Computed values

gray tin (Sn), Lu substitutional, 3.12% Lu doping / HSE / electronic DOS in a window of about ±0.4 eV centered on the Fermi energy 0.182 states/eV per atom
Zn7Al (space group C2/m) / optB88-vdW / electronic DOS in a window of about ±0.4 eV centered on the Fermi energy 0.324 states/eV per atom